First-principles data

Formula; System; Functional; Remark; e²Qq/h (¹⁴N) [MHz]; Integrated spin magnetization in the atom's Voronoi volume [electrons]
β-Si3N4; nitrogen–silicon divacancy (V_{N}–V_{Si}), charge +1, spin 1, on the N site with 3 Si at a mean 1.73 Å, about C1 symmetry, nucleus: N with 2 Si at 1.69 to 1.70 Å, with the most spin; r²SCAN on HSE06 geometries; -; 4.71; 0.762
AlN (aluminum nitride); interstitial N, charge +2, spin 1/2, about C1 symmetry, nucleus: N with 1 N at 1.19 Å and 1 Al at 1.93 Å, part of the defect and with the most spin; r²SCAN on HSE06 geometries; -; 4.11; 0.563
GaN (gallium nitride); missing N atom, charge +2, spin 1/2, about C3v symmetry, nucleus: N with 4 Ga at 1.88 to 2.00 Å, 3.3 Å from the atom with the most spin, mean of 3 alike; r²SCAN on HSE06 geometries; this charge is never the stable one; 0.65; 0.022